Crystal  Space group  Method  Mean atomic volume [Å^3/atom]
Au4InSnSb2  Fmmm  r2SCAN  23.1
trigonal BeCdHgS$_3$  #156  MACE-MPA-0 (machine-learned potential)  22.3
Rb2NaIrCl6  P-3m1  r2SCAN+SOC  28.5
monoclinic CdHg$_4$ZnS$_6$  #8  HSE06  24.8